First-principles data

Formula	Space group	Functional	Isochoric specific heat at 298 K [J/(g K)]
FeCaOSe	Cmc21	r²SCAN	0.461